According to HSE12s, a (100) slab of K₂NaScF₆ (I4/m, no. 87) (8.9 Å film) has an ionization potential (IP) of 8.7 eV. At the HISS+SOC level, a (100) slab of RuPS (P2₁/c, no. 14) (5.3 Å film) shows an ionization potential (IP) of 5.5 eV.